Simulation summary

Formula	Symmetry	Case	Functional	Remark	Highest Γ-point phonon frequency [cm^-1]
tetragonal Ge2 W1	I4/mmm	uniaxially strained by +1.5% along [100]	PBEsol	without LO-TO splitting	269